Within PET-MAD-S 1.6+D3(BJ) (machine-learned potential), Al5C3N [P63mc] (+1% biaxial strain in the (0001) plane) is found to have a strain-induced change in total energy of 2.786 meV per atom and a mean in-plane normal stress in the tension-positive convention of 3.967 GPa.
BaHgAsH [P4/nmm] (-1.5% biaxial strain in the (001) plane, other dimensions held) was studied in PET-MAD-S 1.6 (machine-learned potential), where its strain-induced change in total energy equals 3.221 meV per atom and its mean in-plane normal stress in the tension-positive convention equals -1.542 GPa.
SnCdMgS₃ [P3m1] (+0.5% biaxial strain in the (11-20) plane) was studied in r2SCAN-L, where its strain-induced change in total energy equals 0.289 meV per atom and its mean in-plane normal stress in the tension-positive convention equals 0.584 GPa.
Within rigid-ion Morse (force field), ordered Mg₀.₇₅Zn₀.₂₅O [Pmmm] (+1.2% biaxial strain in the (001) plane) is found to have a strain-induced change in total energy of 2.886 meV per atom and a mean in-plane normal stress in the tension-positive convention of 4.030 GPa.
HfK₂H₆ [P6̄2m] (+0.5% biaxial strain in the (0001) plane) was studied in DFT (r2SCAN), where its strain-induced change in total energy equals 0.184 meV per atom and its mean in-plane normal stress in the tension-positive convention equals 0.463 GPa.
Within DFT (LDA), B₂PSb [R3m] (+1.5% uniaxial strain along [0001], other dimensions held) is found to have a strain-induced change in total energy of 3.200 meV per atom and a uniaxial stress (tension positive) of 4.610 GPa.
Within r2SCAN+D3(BJ)-ATM, Zn₂SnCdTe₄ [I4̄] (-1.5% uniaxial strain along [001]) is found to have a strain-induced change in total energy of 0.349 meV per atom and a uniaxial stress (tension positive) of -0.217 GPa.
K2Tl3InBr6 [C2] (+0.5% biaxial strain in the (001) plane) was studied in DFT (PBEsol), where its strain-induced change in total energy equals 0.091 meV per atom and its mean in-plane normal stress in the tension-positive convention equals 0.083 GPa.
Al₃InSb₂P₂ [P3m1] (+1.5% uniaxial strain along [1-100], other dimensions held) was studied in DFT (PBEsol), where its strain-induced change in total energy equals 1.918 meV per atom and its uniaxial stress (tension positive) equals 1.561 GPa.
CsSbCl₆ [R3̄] (+2.4% biaxial strain in the (0001) plane) was studied in WC, where its strain-induced change in total energy equals -0.496 meV per atom and its mean in-plane normal stress in the tension-positive convention equals 0.157 GPa.
CaCs₂Cl₂I₂ [I4/mmm] (-1.5% uniaxial strain along [100]) was studied in DFT (PBEsol), where its strain-induced change in total energy equals 0.989 meV per atom and its uniaxial stress (tension positive) equals -0.548 GPa.
Pd₂YGe₂ [I4/mmm] (+1% uniaxial strain along [100], other dimensions held) was studied in PET-OMat-S (machine-learned potential), where its strain-induced change in total energy equals 0.816 meV per atom and its uniaxial stress (tension positive) equals 1.424 GPa.